Calculated properties

Formula	Symmetry	Case	Theory	Remark	Result
orthorhombic BaSrFeO₄ (barium strontium iron oxide)	Cmcm	Fᵢ⁰, 28-atom simulation cell	r2SCAN	-	largest local magnetic moment (spin contribution) 3.683 Bohr magnetons
trigonal TaNb₃W₂C₃ (tantalum niobium tungsten carbide)	P3m1	W_{Ta}⁰, 36-atom simulation cell	r2SCAN	-	average displacement of first-nearest-neighbor atoms away from the defect site -0.015 angstrom; largest displacement of a host atom 0.027 angstrom
Ta2Ge	I4/mcm	(101) surface, 4.0 Å film	r2SCAN	-	average DOS within approximately ±0.2 eV of the Fermi level 0.725 states/eV per atom
LaCrAs2	R-3m	-	PBEsol	-	average DOS within approximately ±0.2 eV of the Fermi level 0.230 states/eV per atom; average Fermi velocity 4.922 10⁵ m/s; electron spin polarization in an energy window around EF -1.77 %; GH 46.67 GPa; E_VRH 119.0 GPa; elastic stiffness coefficient c11 160.8 GPa
LiVN2	I-42d	neutral V-on-Li antisite, 40-atom cell	HSE06	doubtful: the moment doesn't fit the electron count, so bands are partly filled on this k-mesh	calculated largest energy gap near the Fermi level 1.026 eV; calculated energy gap between occupied and unoccupied states 0.000 eV; net spin magnetization integrated over the cell 3.75 Bohr magnetons; largest local magnetic moment (spin contribution) 1.903 Bohr magnetons
tetragonal Nb₂Rh₃Zn intermetallic	P4/mmm	(110) facet, 8.1 Å slab	r2SCAN+SOC	-	WF 4.53 eV
monoclinic Hf₈Co₄SnSb₃ (hafnium cobalt tin antimonide)	Cm	-	HSE06	doubtful: it includes the strain energy of another functional's geometry	formation energy per atom -0.38 eV per atom
TiNbSi	P31m	W substituting for Ti, 1 in 9	HSE06	-	average DOS within approximately ±0.4 eV of the Fermi level 0.515 states/eV per atom